crystal  case  functional  remark  binding energy (positive if bound) relative to interstitial F 3.3 Å into the h-BN (Fermi level at the VBM of monolayer WSe2) [eV]
an N vacancy with added F near the interface of h-BN on monolayer WSe2  1.9 Å into the h-BN from interface 1  HSE06+D3(BJ)  one site in one model; includes a wider rearrangement of the stack; not checked against measurements  3.26